Simulation summary

C10H14CoN2O10P2 (P21/c)
functional: r2SCAN+rVV10
ΔE_f: -0.7 eV atom⁻¹